Calculated properties

Calculations on Ga-site Bi in zinc-blende gallium arsenide (neutral) with DFT (r2SCAN) yield a d_Bi–As (4 nearest As) of 2.79 Å and a Bi–As stretching force constant for the 4 nearest As neighbors of 5.4 eV/Å².